Calculated properties

hydroxylated anatase TiO₂(001) surface (4.7 terminal OH/nm²), surface Ti atom (bonded to 5 O, and to N of the adsorbate; 1.6 Å below the adsorbate-free surface's top heavy atom) beside intact adsorbed NH3, at a coverage of 0.78/nm² by r²SCAN+rVV10 (remark: the real surface's full reconstruction is left out; at best metastable, as a reacted form is lower) → d_min(Ti–O) 1.82 angstrom, largest bond length d(Ti–O) 2.01 angstrom, surface–adsorbate Ti–N bond length 2.27 angstrom